Relaxed structures from a DFT study of interstitial O near the interface of amorphous Al2O3 on bixbyite In2O3(001)

They can include metastable forms and reference structures, such as a clean host or a free molecule. Learned potentials proposed many of the starting structures, and made any amorphous part.

A periodic cell (Al44In48O139, charge -2), relaxed in r2SCAN:
231
Lattice="10.1571 0 0 0 10.1571 0 0 0 26.5713" pbc="T T T"
O 6.426 3.973 0.13
O 1.891 4.388 0.239
O 3.918 9.461 0.297
In 2.764 7.779 0.944
In 7.859 2.65 1.073
In 0.258 9.848 1.069
In 0.091 4.963 1.224
In 5.369 5.447 1.243
In 5.338 0.468 1.258
In 2.714 2.762 1.278
In 7.95 7.555 1.439
O 9.36 1.258 2.032
O 1.585 6.427 2.03
O 6.45 9.016 2.126
O 4.222 4.017 2.219
O 4.13 6.843 2.357
O 1.779 9.164 2.385
O 9.288 6.263 2.533
O 3.686 1.31 2.551
O 6.479 1.659 2.622
O 8.6 3.809 2.592
O 6.697 6.261 2.59
O 9.194 8.858 2.596
O 1.38 3.662 2.719
In 7.853 0.149 3.334
In 2.768 5.26 3.318
In 0.491 7.607 3.549
In 9.986 2.634 3.673
In 5.572 7.763 3.679
In 4.971 2.671 3.755
In 2.67 0.121 3.983
In 7.978 5.295 3.983
O 1.372 1.696 4.84
O 6.475 3.687 4.841
O 4.042 8.727 4.782
O 8.768 1.263 4.903
O 3.706 4.139 4.916
O 1.768 6.325 4.885
O 6.81 9.225 4.894
O 9.192 6.925 5.038
O 1.282 9.095 5.206
O 4.116 1.342 5.285
O 9.262 4.06 5.296
O 6.389 6.462 5.279
In 0.181 0.469 6.207
In 2.708 2.714 6.204
In 7.811 2.73 6.208
In 5.285 4.915 6.211
In 2.681 7.777 6.191
In 5.248 9.979 6.204
In 0.184 5.612 6.26
In 7.767 7.805 6.264
O 6.363 1.376 7.196
O 1.304 4.056 7.227
O 4.128 6.44 7.202
O 9.215 9.152 7.251
O 1.737 1.291 7.591
O 6.823 4.128 7.59
O 3.656 9.206 7.56
O 9.135 1.752 7.651
O 4.048 3.669 7.677
O 8.75 6.375 7.659
O 1.377 6.831 7.689
O 6.428 8.78 7.675
In 7.783 0.196 8.408
In 2.718 5.244 8.423
In 0.517 2.713 8.749
In 4.872 7.798 8.741
In 5.59 2.71 8.757
In 9.964 7.787 8.785
In 2.689 0.17 9.097
In 7.776 5.25 9.12
O 4.029 1.742 9.937
O 9.135 3.665 9.891
O 6.413 6.835 9.863
O 1.334 8.771 9.912
O 6.803 1.29 9.962
O 1.732 4.139 9.999
O 3.642 6.387 9.979
O 8.723 9.232 9.977
O 6.373 4.067 10.331
O 4.092 9.158 10.334
O 1.258 1.37 10.369
O 9.198 6.449 10.398
In 5.203 0.54 11.318
In 2.683 2.688 11.337
In 7.79 2.715 11.282
In 0.149 4.879 11.304
In 5.249 5.616 11.279
In 2.687 7.826 11.298
In 7.729 7.805 11.288
In 0.122 10.005 11.311
O 4.142 4.04 12.178
O 6.278 9.141 12.247
O 1.24 6.432 12.348
O 9.18 1.376 12.39
O 6.425 1.819 12.65
O 6.793 6.379 12.623
O 8.75 4.122 12.651
O 4.024 6.881 12.695
O 9.094 8.781 12.672
O 1.679 9.187 12.675
O 1.361 3.649 12.764
O 3.618 1.309 12.851
In 7.672 0.134 13.434
In 2.733 5.275 13.376
In 0.398 7.735 13.804
In 4.914 2.743 13.852
In 9.984 2.737 13.917
In 5.51 7.754 13.931
In 7.855 5.313 14.151
In 2.555 0.069 14.28
O 3.807 4.252 14.817
O 8.906 6.984 14.877
O 6.97 8.968 14.895
O 4.144 9.037 15.003
O 1.049 1.412 15.08
O 6.699 3.573 15.086
O 8.667 1.126 15.208
O 5.78 1.241 15.205
O 2.114 6.293 15.236
O 9.319 4.164 15.337
O 6.082 6.147 15.259
O 1.097 8.905 15.451
Al 7.234 1.999 15.78
Al 7.992 8.076 15.952
Al 4.762 0.132 16.089
Al 10.124 0.175 16.091
O 3.326 1.16 16.265
Al 6.01 4.74 16.261
Al 3.038 4.932 16.279
O 1.581 3.872 16.404
Al 1.899 2.091 16.723
Al 0.035 4.777 16.717
Al 1.663 7.312 16.662
O 9.128 9.064 16.925
O 4.614 4.084 17.121
O 0.103 6.505 17.194
O 7.453 4.873 17.384
O 7.057 7.6 17.353
O 0.612 1.079 17.526
O 7.281 2.052 17.542
O 2.842 6.129 17.621
O 5.563 9.882 17.573
O 1.453 8.501 18.025
O 9.738 3.925 18.297
Al 7.978 3.46 18.403
Al 7.583 6.317 18.398
Al 9.856 8.136 18.366
O 2.427 2.774 18.451
Al 4.15 3.184 18.558
Al 5.834 8.281 18.572
Al 6.493 0.8 18.708
O 4.122 7.997 18.968
Al 0.744 0.707 19.268
Al 1.069 3.593 19.336
O 4.989 1.792 19.36
Al 3.293 6.193 19.401
O 6.182 6.579 19.368
O 8.89 6.955 19.441
Al 2.59 8.721 19.359
O 6.805 9.396 19.584
O 9.728 9.539 19.6
O 2.443 0.277 19.741
O 6.896 3.893 19.694
O 4.25 4.547 19.652
O 7.7 1.438 20.014
O 0.284 2.196 20.153
O 1.824 4.932 20.166
O 2.089 7.342 20.31
Al 5.928 5.317 20.582
Al 8.223 9.835 20.655
Al 3.926 1.003 20.774
Al 6.484 2.559 20.907
O 4.276 6.26 21.192
Al 8.559 6.791 21.259
Al 3.711 4.226 21.422
O 3.096 2.476 21.482
Al 9.264 2.268 21.567
Al 1.645 6.165 21.647
O 5.537 1.217 21.722
O 7.307 5.668 21.68
O 3.712 9.503 21.741
O 5.45 3.934 21.765
O 7.88 8.382 21.766
O 9.167 0.54 22.006
O 10.038 6.119 21.994
O 7.752 2.944 22.085
Al 3.971 7.721 22.178
O 0.139 3.401 22.475
O 2.47 4.673 22.605
Al 1.815 2.855 22.792
O 1.488 0.967 22.903
O 2.388 7.358 22.859
Al 6.928 4.226 23.085
Al 2.923 10.144 23.197
Al 6.913 8.335 23.315
Al 0 0.092 23.412
Al 9.94 4.955 23.408
O 5.205 7.786 23.438
Al 5.739 1.193 23.479
O 0.102 8.583 23.94
O 6.921 10.048 23.962
O 4.107 0.924 24.092
O 6.145 2.749 24.144
O 8.397 4.7 24.131
O 6.096 5.425 24.076
O 7.935 7.431 24.371
O 0.88 5.844 24.518
O 1.647 3.14 24.553
Al 1.74 7.7 24.566
O 2.495 9.355 24.656
O 9.497 1.079 24.784
Al 4.798 6.304 24.879
O 4.079 4.539 25.229
Al 2.301 4.846 25.178
Al 7.445 5.88 25.211
Al 7.947 0.318 25.401
O 3.123 6.78 25.432
Al 9.414 7.802 25.402
Al 0.476 2.297 25.609
Al 5.241 3.238 25.584
Al 3.241 0.491 25.748
O 5.972 6.67 26.217
O 0.883 8.055 26.3
O 4.214 1.98 26.43
O 8.77 6.353 26.416
O 8.646 9.155 26.352
O 1.61 1.18 26.513
O 6.91 1.156 26.477
O 9.569 3.281 26.548

A periodic cell (Al44In48O139), relaxed in r2SCAN:
231
Lattice="10.1571 0 0 0 10.1571 0 0 0 26.5713" pbc="T T T"
O 9.614 3.207 0.008
O 6.522 3.943 0.16
O 2.045 4.463 0.152
O 3.883 9.41 0.313
In 0.212 5.104 0.747
In 2.701 7.729 0.927
In 7.883 2.565 1.035
In 0.217 9.764 1.069
In 2.702 2.744 1.219
In 5.338 5.363 1.223
In 7.622 7.652 1.175
In 5.268 0.502 1.265
O 9.309 1.173 2.072
O 1.305 6.439 2.057
O 6.33 9.04 2.121
O 4.193 3.98 2.226
O 4.03 6.751 2.307
O 1.725 9.132 2.409
O 3.664 1.288 2.545
O 9.178 5.061 2.482
O 9.084 8.585 2.458
O 6.497 1.671 2.615
O 6.734 6.285 2.558
O 1.384 3.553 2.657
O 8.416 3.793 2.679
In 7.83 0.078 3.325
In 2.639 5.192 3.284
In 0.494 7.689 3.625
In 10.009 2.624 3.697
In 5.494 7.731 3.659
In 4.928 2.651 3.758
In 2.655 0.124 3.99
In 7.751 5.292 4.175
O 3.996 8.704 4.758
O 8.75 1.242 4.87
O 1.357 1.672 4.854
O 6.415 3.675 4.865
O 3.644 4.122 4.904
O 1.722 6.322 4.857
O 9.107 6.861 4.873
O 6.777 9.18 4.856
O 1.24 9.082 5.203
O 4.096 1.321 5.278
O 9.204 4.037 5.268
O 6.288 6.461 5.294
In 0.158 0.472 6.234
In 2.688 2.696 6.23
In 7.778 2.69 6.227
In 0.152 5.584 6.234
In 2.661 7.761 6.208
In 7.749 7.805 6.246
In 5.223 9.961 6.21
In 5.195 4.883 6.255
O 6.336 1.361 7.186
O 1.268 4.045 7.215
O 4.082 6.433 7.209
O 9.184 9.128 7.211
O 3.633 9.199 7.543
O 1.716 1.278 7.592
O 9.116 1.731 7.645
O 6.798 4.124 7.573
O 8.725 6.365 7.58
O 6.403 8.765 7.646
O 4.015 3.656 7.689
O 1.331 6.816 7.651
In 7.753 0.179 8.418
In 2.676 5.244 8.445
In 0.496 2.706 8.767
In 5.576 2.709 8.782
In 4.854 7.795 8.755
In 9.948 7.784 8.777
In 2.68 0.17 9.108
In 7.763 5.253 9.103
O 6.411 6.839 9.848
O 4.015 1.744 9.938
O 9.119 3.675 9.88
O 1.327 8.765 9.895
O 6.795 1.295 9.952
O 1.71 4.136 9.997
O 3.629 6.389 9.976
O 8.719 9.224 9.954
O 6.366 4.076 10.322
O 4.087 9.162 10.322
O 1.252 1.373 10.364
O 9.19 6.445 10.352
In 5.193 0.546 11.328
In 7.791 2.729 11.286
In 0.142 4.893 11.313
In 5.251 5.626 11.29
In 2.68 7.834 11.305
In 7.725 7.805 11.29
In 0.117 10.008 11.31
In 2.675 2.694 11.351
O 4.133 4.056 12.178
O 6.28 9.151 12.237
O 1.236 6.446 12.349
O 9.186 1.391 12.384
O 6.423 1.834 12.63
O 6.804 6.383 12.624
O 8.761 4.136 12.661
O 4.028 6.898 12.695
O 9.095 8.781 12.659
O 1.683 9.209 12.665
O 1.368 3.668 12.774
O 3.621 1.332 12.855
In 7.676 0.155 13.425
In 2.736 5.293 13.394
In 4.931 2.78 13.838
In 0.408 7.757 13.81
In 9.992 2.756 13.934
In 5.509 7.774 13.937
In 7.886 5.338 14.169
In 2.549 0.101 14.279
O 3.89 4.332 14.832
O 8.935 7.002 14.903
O 6.975 8.992 14.879
O 4.151 9.09 15.009
O 1.071 1.455 15.105
O 6.732 3.607 15.068
O 8.685 1.15 15.199
O 5.802 1.296 15.181
O 2.125 6.322 15.245
O 6.121 6.191 15.275
O 9.366 4.189 15.377
O 1.111 8.944 15.441
Al 7.262 2.037 15.777
Al 7.994 8.104 15.936
Al 4.768 0.212 16.065
Al 10.138 0.208 16.1
Al 6.007 4.752 16.236
O 3.345 1.225 16.309
Al 3.098 4.991 16.296
O 1.646 3.93 16.449
Al 1.724 7.368 16.66
Al 1.908 2.139 16.762
Al 0.088 4.811 16.759
O 9.129 9.085 16.915
O 4.64 4.105 17.155
O 0.187 6.539 17.245
O 7.047 7.647 17.346
O 7.465 4.896 17.368
O 0.607 1.121 17.545
O 7.334 2.107 17.541
O 5.641 9.992 17.515
O 3.038 6.259 17.594
O 1.445 8.58 17.991
Al 9.848 8.13 18.329
Al 8.018 3.516 18.411
O 9.79 3.989 18.374
Al 7.464 6.325 18.381
O 2.417 2.82 18.523
Al 5.867 8.438 18.466
Al 4.143 3.227 18.59
Al 6.532 0.877 18.694
O 4.186 8.225 18.944
O 5.945 6.505 19.225
Al 0.729 0.714 19.277
Al 3.795 6.419 19.297
Al 2.579 8.762 19.303
O 5.004 1.828 19.37
O 8.78 6.965 19.415
Al 1.089 3.592 19.47
O 6.827 9.435 19.556
O 9.733 9.517 19.616
O 6.901 3.926 19.692
O 4.2 4.584 19.702
O 2.425 0.288 19.77
O 7.705 1.463 20.02
O 2.19 7.26 20.121
O 0.266 2.179 20.198
O 1.813 4.724 20.621
Al 5.899 5.287 20.594
Al 8.218 9.866 20.644
Al 3.932 1.004 20.76
Al 6.488 2.571 20.901
O 4.375 6.348 21.189
Al 8.509 6.823 21.225
O 3.088 2.426 21.506
Al 3.62 4.213 21.478
Al 1.559 6.311 21.452
Al 9.297 2.283 21.621
O 5.547 1.212 21.718
O 7.264 5.714 21.665
O 5.435 3.929 21.771
O 7.849 8.405 21.761
O 3.727 9.477 21.755
O 9.142 0.546 22.025
O 10.004 6.17 21.953
O 7.775 2.984 22.076
Al 3.994 7.719 22.215
O 0.209 3.384 22.561
O 2.357 7.287 22.763
O 1.474 0.92 22.912
Al 1.888 2.78 22.893
Al 6.902 4.222 23.073
O 2.791 4.449 23.05
Al 2.926 10.133 23.18
Al 6.902 8.321 23.305
Al 10.148 0.054 23.387
Al 9.954 4.966 23.357
Al 5.712 1.188 23.465
O 5.199 7.77 23.512
O 0.116 8.543 23.908
O 6.885 10.029 23.949
O 4.089 0.911 24.102
O 8.419 4.699 24.11
O 6.116 5.425 24.105
O 6.159 2.731 24.152
O 7.939 7.42 24.37
O 0.896 5.784 24.513
Al 1.76 7.63 24.506
O 2.508 9.29 24.614
O 1.696 2.964 24.666
O 9.474 1.015 24.783
Al 4.852 6.343 24.911
Al 2.457 4.72 24.975
Al 7.491 5.847 25.178
Al 7.903 0.3 25.357
O 3.162 6.778 25.363
Al 9.43 7.81 25.352
O 4.234 4.578 25.472
Al 0.463 2.17 25.618
Al 5.315 3.19 25.633
Al 3.221 0.421 25.735
O 6.079 6.697 26.28
O 0.879 8.002 26.272
O 8.603 9.128 26.312
O 4.215 1.938 26.432
O 8.808 6.36 26.425
O 6.88 1.12 26.46
O 1.578 1.067 26.553

A periodic cell (Al44In48O139), relaxed in r2SCAN:
231
Lattice="10.1571 0 0 0 10.1571 0 0 0 26.5713" pbc="T T T"
O 1.825 4.363 0.146
O 6.428 3.993 0.152
O 3.924 9.548 0.285
In 10.112 4.83 0.916
In 2.832 7.874 0.878
In 7.827 2.647 1.111
In 0.225 9.816 1.073
In 5.299 0.592 1.243
In 7.651 7.769 1.153
In 2.7 2.807 1.256
In 5.41 5.451 1.287
O 1.759 6.426 2.003
O 9.333 1.257 2.08
O 6.321 9.109 2.124
O 4.218 4.047 2.248
O 0.307 6.438 2.175
O 4.151 6.841 2.328
O 1.726 9.157 2.435
O 3.669 1.348 2.547
O 8.695 4.055 2.457
O 6.886 6.352 2.526
O 9.055 8.741 2.514
O 6.494 1.733 2.635
O 1.386 3.682 2.691
In 7.826 0.15 3.338
In 2.751 5.212 3.406
In 9.994 2.686 3.661
In 5.559 7.785 3.676
In 0.439 7.869 3.747
In 4.938 2.679 3.779
In 2.678 0.168 4
In 7.842 5.232 4.049
O 1.364 1.724 4.839
O 6.465 3.693 4.83
O 1.72 6.399 4.848
O 4.016 8.739 4.771
O 8.757 1.293 4.875
O 9.1 6.844 4.863
O 6.798 9.212 4.874
O 3.696 4.136 4.96
O 6.335 6.445 5.236
O 4.11 1.347 5.288
O 9.232 4.051 5.252
O 1.273 9.152 5.26
In 0.157 0.531 6.243
In 7.793 2.713 6.232
In 0.168 5.603 6.231
In 2.695 7.786 6.223
In 7.747 7.788 6.242
In 5.236 9.977 6.223
In 2.7 2.704 6.255
In 5.261 4.914 6.267
O 6.35 1.375 7.188
O 1.28 4.063 7.211
O 4.114 6.449 7.205
O 9.19 9.14 7.189
O 1.725 1.296 7.602
O 6.821 4.132 7.572
O 8.742 6.369 7.58
O 1.351 6.831 7.646
O 6.414 8.764 7.646
O 3.649 9.218 7.559
O 9.123 1.752 7.654
O 4.04 3.675 7.694
In 7.763 0.18 8.415
In 2.693 5.253 8.444
In 0.508 2.72 8.78
In 5.582 2.709 8.79
In 4.867 7.806 8.77
In 9.957 7.796 8.77
In 2.682 0.173 9.122
In 7.78 5.257 9.113
O 6.42 6.833 9.846
O 4.02 1.74 9.938
O 9.122 3.672 9.883
O 1.333 8.766 9.896
O 8.727 9.223 9.947
O 6.797 1.288 9.954
O 1.72 4.139 9.993
O 3.637 6.393 9.972
O 6.374 4.072 10.315
O 9.201 6.448 10.348
O 4.09 9.159 10.333
O 1.253 1.372 10.368
In 5.194 0.541 11.34
In 7.787 2.718 11.293
In 0.142 4.887 11.315
In 5.252 5.614 11.289
In 2.681 7.828 11.312
In 7.729 7.802 11.29
In 0.12 10.005 11.318
In 2.682 2.688 11.356
O 4.141 4.041 12.174
O 6.283 9.14 12.24
O 1.235 6.438 12.347
O 9.177 1.378 12.385
O 6.421 1.822 12.646
O 8.752 4.127 12.649
O 6.802 6.375 12.613
O 4.028 6.881 12.69
O 9.095 8.776 12.656
O 1.679 9.195 12.671
O 1.356 3.655 12.76
O 3.621 1.308 12.851
In 7.671 0.137 13.441
In 2.733 5.278 13.384
In 0.397 7.742 13.81
In 4.919 2.743 13.866
In 9.989 2.736 13.928
In 5.512 7.753 13.937
In 7.865 5.316 14.158
In 2.56 0.069 14.29
O 3.812 4.253 14.816
O 8.912 6.989 14.88
O 6.974 8.967 14.895
O 4.153 9.041 15.005
O 1.059 1.414 15.084
O 6.711 3.576 15.087
O 8.677 1.129 15.207
O 5.798 1.242 15.208
O 2.131 6.295 15.245
O 9.33 4.167 15.346
O 6.097 6.151 15.258
O 1.104 8.906 15.454
Al 7.248 2.006 15.787
Al 7.995 8.078 15.957
Al 4.774 0.137 16.092
Al 10.132 0.177 16.097
O 3.341 1.169 16.267
Al 6.024 4.744 16.26
Al 3.05 4.934 16.285
O 1.594 3.874 16.415
Al 1.911 2.094 16.727
Al 0.05 4.779 16.728
Al 1.674 7.315 16.665
O 9.132 9.065 16.93
O 4.627 4.093 17.118
O 0.114 6.511 17.202
O 7.461 4.875 17.393
O 7.056 7.602 17.361
O 0.625 1.081 17.532
O 7.302 2.06 17.553
O 2.851 6.126 17.639
O 5.569 9.892 17.584
O 1.463 8.505 18.029
O 9.763 3.941 18.325
Al 7.999 3.471 18.414
Al 7.581 6.317 18.403
Al 9.865 8.126 18.361
O 2.445 2.779 18.466
Al 4.167 3.198 18.555
Al 5.847 8.295 18.576
Al 6.512 0.812 18.707
O 4.137 7.996 18.986
Al 0.756 0.698 19.267
O 5.015 1.813 19.369
Al 1.092 3.583 19.362
Al 3.367 6.224 19.395
O 6.195 6.59 19.398
O 8.894 6.946 19.446
Al 2.592 8.712 19.362
O 4.282 4.565 19.649
O 6.814 9.408 19.593
O 9.741 9.527 19.607
O 6.925 3.906 19.717
O 2.459 0.268 19.752
O 7.723 1.45 20.033
O 0.298 2.182 20.166
O 1.884 4.859 20.286
O 2.1 7.315 20.305
Al 5.931 5.306 20.59
Al 8.232 9.824 20.647
Al 3.933 1.005 20.755
Al 6.475 2.563 20.905
O 4.276 6.253 21.214
Al 8.554 6.777 21.248
Al 3.671 4.24 21.414
Al 9.23 2.249 21.541
O 3.094 2.471 21.472
O 5.53 1.218 21.721
O 7.295 5.671 21.727
Al 1.657 6.167 21.652
O 5.432 3.938 21.779
O 7.887 8.367 21.776
O 3.741 9.483 21.752
O 9.149 0.521 22.005
O 10.044 6.114 21.988
O 7.735 2.936 22.108
Al 3.991 7.714 22.188
O 0.126 3.374 22.48
Al 1.801 2.801 22.749
O 2.49 4.642 22.722
O 1.482 0.922 22.842
O 2.41 7.341 22.88
Al 6.912 4.235 23.078
Al 2.933 10.143 23.178
Al 6.929 8.323 23.314
Al 0.011 0.035 23.359
Al 9.93 4.941 23.371
Al 5.728 1.206 23.467
O 5.22 7.756 23.472
O 0.124 8.533 23.926
O 6.897 10.041 23.96
O 4.096 0.941 24.087
O 8.404 4.697 24.139
O 6.141 2.751 24.163
O 6.09 5.397 24.159
O 7.943 7.418 24.399
O 1.673 3.015 24.533
O 0.869 5.808 24.534
Al 1.775 7.719 24.567
O 9.51 0.998 24.747
O 2.462 9.402 24.655
Al 4.814 6.379 24.897
Al 2.28 4.726 25.042
Al 7.47 5.854 25.207
O 4.058 4.613 25.278
Al 7.933 0.338 25.358
Al 9.453 7.779 25.379
O 3.186 6.924 25.476
Al 0.471 2.191 25.553
Al 5.234 3.31 25.562
Al 3.223 0.543 25.716
O 6.034 6.737 26.274
O 0.883 8.065 26.317
O 8.621 9.143 26.308
O 4.198 2.047 26.417
O 9.48 3.131 26.443
O 6.933 1.141 26.5
O 8.764 6.334 26.469
O 1.589 1.16 26.55

A periodic cell (Al44In48O139, charge +1, net moment 1 μB), relaxed in r2SCAN:
231
Lattice="10.1571 0 0 0 10.1571 0 0 0 26.5713" pbc="T T T"
O 1.778 4.486 0.141
O 6.503 3.946 0.189
O 3.95 9.476 0.244
In 2.827 7.845 0.816
In 9.964 4.799 0.874
In 7.592 7.731 1.139
In 0.216 9.742 1.087
In 7.817 2.566 1.165
In 2.691 2.765 1.231
In 5.356 5.387 1.222
In 5.275 0.537 1.27
O 1.791 6.191 1.745
O 9.329 1.183 2.1
O 0.437 6.409 2.078
O 6.303 9.065 2.14
O 4.199 3.985 2.238
O 4.108 6.796 2.293
O 1.742 9.029 2.415
O 3.645 1.289 2.54
O 8.699 4.026 2.46
O 6.84 6.287 2.498
O 9.049 8.649 2.502
O 1.381 3.628 2.648
O 6.484 1.669 2.662
In 7.826 0.083 3.363
In 2.759 5.145 3.4
In 10.004 2.642 3.67
In 5.54 7.72 3.672
In 4.926 2.627 3.789
In 0.424 7.821 3.755
In 2.675 0.11 3.998
In 7.807 5.188 4.048
O 1.37 1.679 4.83
O 6.457 3.647 4.827
O 1.725 6.361 4.774
O 9.096 6.787 4.84
O 4.012 8.689 4.758
O 8.76 1.251 4.874
O 6.792 9.152 4.872
O 3.694 4.087 4.957
O 9.227 4.01 5.234
O 6.33 6.4 5.229
O 1.265 9.109 5.244
O 4.103 1.295 5.281
In 0.159 0.497 6.25
In 7.792 2.676 6.236
In 0.16 5.556 6.225
In 2.699 7.749 6.215
In 7.745 7.746 6.245
In 5.238 9.939 6.226
In 2.703 2.659 6.264
In 5.259 4.873 6.275
O 6.347 1.345 7.182
O 1.285 4.031 7.2
O 4.112 6.418 7.194
O 9.187 9.105 7.176
O 3.646 9.188 7.548
O 1.722 1.265 7.597
O 6.828 4.106 7.569
O 8.746 6.337 7.567
O 1.346 6.798 7.608
O 6.415 8.732 7.641
O 9.127 1.724 7.652
O 4.042 3.644 7.69
In 7.761 0.155 8.417
In 2.697 5.229 8.444
In 0.506 2.699 8.784
In 5.59 2.691 8.797
In 4.866 7.785 8.772
In 9.965 7.775 8.764
In 2.69 0.157 9.122
In 7.781 5.243 9.116
O 6.427 6.824 9.845
O 6.807 1.28 9.949
O 4.021 1.733 9.94
O 9.129 3.666 9.883
O 1.339 8.749 9.882
O 8.738 9.208 9.939
O 1.72 4.127 9.988
O 3.639 6.381 9.967
O 6.376 4.066 10.317
O 9.209 6.438 10.338
O 4.098 9.152 10.326
O 1.262 1.361 10.363
In 5.199 0.539 11.339
In 7.801 2.72 11.293
In 0.152 4.889 11.319
In 5.264 5.618 11.298
In 2.686 7.825 11.31
In 7.738 7.798 11.292
In 0.125 9.999 11.312
In 2.684 2.687 11.358
O 4.139 4.053 12.178
O 6.293 9.145 12.232
O 1.243 6.444 12.346
O 9.195 1.386 12.382
O 6.428 1.83 12.629
O 6.815 6.378 12.619
O 8.768 4.135 12.662
O 4.038 6.894 12.69
O 9.104 8.775 12.653
O 1.69 9.206 12.661
O 1.374 3.667 12.771
O 3.627 1.331 12.855
In 7.686 0.155 13.426
In 2.741 5.293 13.398
In 4.937 2.783 13.842
In 0.415 7.753 13.815
In 9.994 2.76 13.941
In 5.511 7.78 13.937
In 7.893 5.34 14.174
In 2.546 0.104 14.28
O 3.899 4.344 14.836
O 8.937 7.008 14.906
O 6.976 9 14.876
O 4.152 9.101 15.009
O 1.073 1.462 15.109
O 6.734 3.615 15.066
O 8.686 1.159 15.199
O 5.803 1.306 15.183
O 2.117 6.331 15.241
O 6.125 6.2 15.271
O 9.369 4.196 15.383
O 1.109 8.953 15.44
Al 7.264 2.046 15.78
Al 7.991 8.11 15.936
Al 4.764 0.227 16.065
Al 10.136 0.217 16.105
Al 5.999 4.76 16.229
O 3.343 1.239 16.318
Al 3.098 5.004 16.297
O 1.649 3.942 16.457
Al 1.722 7.384 16.657
Al 1.905 2.151 16.766
Al 0.09 4.824 16.764
O 9.123 9.094 16.917
O 4.637 4.12 17.161
O 0.189 6.553 17.254
O 7.03 7.662 17.342
O 7.456 4.908 17.368
O 7.334 2.124 17.547
O 5.636 10.016 17.517
O 0.601 1.137 17.55
O 3.043 6.28 17.589
O 1.44 8.602 17.984
Al 9.844 8.142 18.327
Al 8.017 3.536 18.413
O 9.79 4.009 18.385
Al 7.444 6.339 18.375
O 2.41 2.835 18.538
Al 5.862 8.465 18.459
Al 4.136 3.244 18.593
Al 6.53 0.897 18.695
O 4.186 8.248 18.95
O 5.929 6.514 19.229
Al 0.721 0.732 19.282
Al 3.805 6.438 19.287
Al 2.576 8.783 19.291
O 5.002 1.851 19.384
O 8.756 6.982 19.413
Al 1.085 3.61 19.484
O 6.824 9.452 19.555
O 9.729 9.529 19.619
O 6.906 3.946 19.706
O 4.19 4.598 19.71
O 2.419 0.304 19.784
O 7.7 1.479 20.027
O 2.186 7.277 20.105
O 0.263 2.197 20.214
Al 5.887 5.295 20.596
Al 8.211 9.882 20.637
O 1.808 4.736 20.659
Al 3.925 1.031 20.763
Al 6.483 2.583 20.903
O 4.364 6.356 21.2
Al 8.476 6.842 21.216
Al 1.531 6.347 21.428
O 3.077 2.444 21.535
Al 3.607 4.241 21.492
Al 9.291 2.297 21.632
O 5.54 1.229 21.728
O 7.233 5.74 21.694
O 5.426 3.941 21.78
O 7.834 8.426 21.772
O 3.726 9.497 21.767
O 9.977 6.19 21.929
O 9.138 0.555 22.02
O 7.765 2.993 22.093
Al 3.986 7.737 22.207
O 0.202 3.4 22.594
O 2.343 7.31 22.745
Al 1.888 2.81 22.925
O 1.456 0.95 22.962
Al 6.877 4.236 23.071
O 2.813 4.455 23.103
Al 2.918 0.004 23.177
Al 9.918 4.999 23.336
Al 6.895 8.34 23.315
Al 10.132 0.035 23.369
Al 5.702 1.213 23.472
O 5.188 7.769 23.521
O 0.108 8.531 23.908
O 6.858 10.042 23.977
O 4.066 0.959 24.099
O 8.387 4.731 24.104
O 6.131 2.751 24.177
O 6.054 5.386 24.155
O 7.926 7.428 24.386
O 0.862 5.843 24.473
Al 1.731 7.667 24.467
O 2.51 9.312 24.615
O 1.675 3.009 24.726
O 9.463 0.958 24.77
Al 4.831 6.392 24.907
Al 2.403 4.808 24.963
Al 7.455 5.861 25.175
O 3.126 6.799 25.339
Al 7.89 0.302 25.379
Al 9.444 7.772 25.368
Al 0.441 2.103 25.578
Al 5.282 3.253 25.637
O 4.149 4.623 25.606
Al 3.222 0.485 25.707
O 6.042 6.748 26.272
O 0.884 8.045 26.293
O 8.598 9.109 26.319
O 4.193 1.988 26.444
O 8.75 6.317 26.45
O 6.893 1.109 26.517
O 9.479 3.053 26.482
O 1.582 1.077 26.568
